Calculated properties

Task: estimate the r²SCAN result for vanadium substituting for silicon paired with aluminum substituting for silicon in 4H-silicon carbide (energetically preferred configuration in each charge state) (remark: the pair may not be bound; not checked against measurements).
Answer: Ω_rel for q = -2 with E_F at the valence-band maximum 9.9 Å3, relaxation volume in charge state -2 with the Fermi level at the conduction band minimum 9.2 Å3, dΔE_f/dε for (001) in-plane biaxial strain (positive in tension), q = -2, ε_F = 0 at the VBM -235 meV/%, dE_f/dε for uniaxial stress ∥ [100] (ε > 0 in tension, q = -2, E_F = E_VBM, min. over orientations) -95 meV/% and maximum strain derivative of the defect formation energy over orientations, uniaxial tension along [100], charge state -2, Fermi level at the VBM -93 meV/%

Task: estimate the r²SCAN result for an O atom (bonded to 1 In and 2 Ga; to 2 In and 2 Ga without the defect; 2.50 Å from the defect) at an O vacancy holding one H (charge -1; as H on metal; the missing O was bonded to 1 In and 3 Zn; nearest metals In at 1.6 Å, Zn at 2.0 Å, Zn at 2.0 Å, Zn at 2.2 Å and Zn at 3.1 Å) in amorphous In-Ga-Zn oxide (In:Ga:Zn = 2:1:3) (remark: such values missed their lab check; a learned potential made the glass; it may ionize in a larger cell; metals trap two of the electrons, and in HSE06 such forms are almost never as stable as charge +1; the sign means little, as η is near 1).
Answer: ¹⁷O QCC (C_Q) -4.24 MHz and quadrupole asymmetry parameter η 0.96

Task: estimate the r²SCAN+rVV10 result for a C atom (bonded to 2 H, O and C; one of 4 alike) of intact adsorbed Hf(OEt)4 on amorphous SiO2 bearing 4.1 silicon-bound CH3 groups per square nanometer (at a coverage of 0.34/nm²) (remark: one small patch, and a learned potential made the glass).
Answer: C-H bond distance 1.10 angstrom, C-O bond distance 1.39 angstrom, d_C-C 1.52 angstrom and vertical position with respect to the top non-H surface atom prior to adsorption 1.2 angstrom

Q: What does RPBE//rev-vdW-DF2 give for cyclo[CCCH2CH2CCHCH2CH]* + O* → cyclo[CCCH2CH2CCCH2CH]* + OH* on Ir(100)?
A: The transition-state energy relative to the separately adsorbed reactants is 1.30 eV.

Q: What does B3LYP-D4/C-PCM with no outer waters give for aqueous [Zr(C4H4O6)(OH)(H2O)4]⁺ (distorted pentagonal bipyramidal, singlet, ligand bound by 1 alcohol O and 1 carboxyl O, protonated at alcohol O and carboxyl O; ligand, in any protonation state: L-tartrate)?
A: The r(Zr–O), ligand alcohol is 2.022 angstrom, the Zr–O(carboxyl) distance is 2.167 angstrom, the Zr–O(hydroxide) bond distance is 1.968 angstrom, the shortest Zr–O(aqua) bond length is 2.286 angstrom and the maximum Zr–O(water) bond length is 2.341 angstrom.

Q: What does r²SCAN+rVV10 on rev-vdW-DF2 geometries give for an ordered monolayer of the carboxylic acid C5H10O2 (R-COOH → RCOO* + ½ H2, R = butyl) on Ru(10-10) (clean surface) (areal density 4.36 nm⁻², 1-molecule supercell) (remark: not checked against measurements)?
A: The energy of reaction per attached molecule starting from the unfunctionalised substrate and the gas (negative if downhill) is -2.22 eV and the bare-substrate work function is 4.85 eV.

Q: What does r²SCAN+rVV10 give for a Se vacancy plus one H atom near the interface of amorphous Al2O3 on monolayer WSe2 (at a depth of 1.6 Å in single-layer WSe2 from interface 1) (remark: one site in one model; one charge is only metastable; the glass itself may hold the carrier; includes a wider rearrangement of the stack; the same calculation in HSE06 missed its lab check)?
A: The thermodynamic charge transition level ε(-1/-2) relative to the valence band maximum of monolayer WSe2 is 1.81 eV.

Task: estimate the DFT-LDA result for perovskite BaTiO3:K,Nb with 1 K_Ba and 1 Nb_Ti per 8 formula units (one quasirandom supercell, relaxed to zero stress, Cm, pseudocubic axes chosen so that a ≤ b ≤ c) (remark: the same calculation in PBEsol on the r2SCAN+rVV10 structure missed its lab check).
Answer: high-frequency dielectric constant along a 6.16, ion-clamped dielectric constant along b 6.18 and cc component of the high-frequency dielectric tensor ε_∞ 6.18

Q: What does r²SCAN give for Sb-substituted rutile GeO2 (P42/mnm) ([Sb] = 2.2×10²¹ cm⁻³, 6.25% of Ge sites) (periodic charge-neutral doping, pristine r2SCAN lattice constants, SOC not included) (remark: not checked against measurements)?
A: The band velocity at E_F normalised to the undoped value after correction for band folding by the dopant array is 0.99, the fraction of spectral weight remaining in the unfolded band at the Fermi surface (FS) is 89 %, the antimony admixture in the band at the Fermi energy is 13 % and the site-projected band weight at the Fermi surface (replaced atom, before doping) is 3.3 %.

Task: estimate the r²SCAN+rVV10 result for a vacuum-separated HfO2 (112) slab containing 8 cation planes and constructed from the tetragonal structure (space group P42/nmc) (indices for (a, b, c) = (3.6, 3.6, 5.2) Å, 1 H2O(ads) per 36 Å² on each side) (remark: not checked against measurements; it may have no barrier to the lower form; only metastable).
Answer: E − E_min (E_min: lowest energy found for this film) 20 meV per cation

Q: What does a mean-field microkinetic model on RPBE//rev-vdW-DF2 (worse than guessing on published processes) give for Pt thermal ALD on the Pt(111) surface with Pt(acac)2 as the precursor and O2 as the co-reactant (doses: 10 Pa for 2 s then 100 Pa for 10 s, with 5 s purges, acac: acetylacetonate) (remark: this model missed its lab check; the model has no sink for the precursor's carbon, so any that stays limits growth; no growth of Pt; that may be false, as this functional puts deposition too far uphill)?
A: The net growth per cycle (GPC) of Pt at 100 °C is 0.00 atoms/nm² and the net growth per cycle (GPC) of Pt at 200 °C is 0.00 atoms/nm².

Q: What does PBEsol on HSE06 geometries give for Ca on Ga's site next to N on O's site in β-Ga2O3 (space group C2/m) (charge +3, spin 1/2, on the O site with 3 Ga at a mean 1.91 Å and the Ga site with 6 O at a mean 2.00 Å, about C1 symmetry, nucleus: Ga with 4 O at 1.77 to 2.02 Å, 2.6 Å from the atom with the most spin)?
A: The ⁶⁹Ga quadrupolar coupling constant C_Q is 55.1 MHz and the Voronoi spin population of the atom is 0.017 electrons.

Task: estimate the transition-state theory on r²SCAN+rVV10 result for the reaction O-H* + Ni(iPr-amd)2 → O-Ni(iPr-amd)* + HiPr-amd (first ligand exchange; iPr-amd = N,N'-diisopropylacetamidinato) on hydroxylated α-Al2O3(0001), with 15.3 bridging OH per nm² (1.37 nm² cell) (remark: this method missed its lab check on barriers; a higher saddle may lie on the way; a spin crossing wasn't calculated; crowded by its periodic images; the products lie above the transition state).
Answer: log10 of the rate coefficient in s⁻¹ for crossing the barrier out of the adsorbed state at 100 °C 6.7, log10 of the rate coefficient in s⁻¹ for crossing the barrier out of the adsorbed state at 200 °C 8.1, log10 of the rate coefficient in s⁻¹ for crossing the barrier out of the adsorbed state at 300 °C 9.0 and log10 of the rate coefficient in s⁻¹ for crossing the barrier out of the adsorbed state at 400 °C 9.6

Q: What does r²SCAN+rVV10//rev-vdW-DF2 give for ZrCp2Cl adsorbed on Si-terminated ZrSi2(021) (axes c < a < b) (remark: the same calculation in rev-vdW-DF2 missed its lab check)?
A: The E_f (vs. Zr(s), CH4(g), HCl(g), H2(g)) is 7.86 eV.

Task: estimate the r²SCAN result for an O atom (bonded to 4 In; 3.51 Å from the defect) at an O vacancy (charge +2; the missing O was bonded to 1 In and 2 Ga; nearest metals Ga at 1.7 Å, Ga at 2.2 Å, In at 2.3 Å, Zn at 3.1 Å and In at 3.3 Å) in a-In–Ga–Zn–O with cation ratio In:Ga:Zn = 2:1:1 (remark: such values missed their lab check; a learned potential made the glass; includes a lasting rearrangement of the glass).
Answer: ¹⁷O QCC (C_Q) 2.50 MHz and quadrupole asymmetry parameter η 0.32

Q: What does HISS give for copper substituting for zirconium in monoclinic zirconia (space group P21/c) (net magnetization 0 μB (q = -1), 1 μB (q = -2)) (remark: the spin is unsure; such values missed their lab check)?
A: The PL FWHM (0 K, electron capture, initial charge -1) is 0.63 eV.